crystal & symmetry & system & theory & theoretical largest gap near EF [eV] & theoretical HOMO-LUMO gap [eV] \\
\hline
Ba2LaTaO6 & R-3 & Y substituting for Ba, 1 in 8 & r2SCAN & 4.199 & 0.000 \\